DFT results

Calculations on Ti2Ni9Pt (space group P4/mmm) with r2SCAN yield a cell volume per atom of 12 Å3/atom.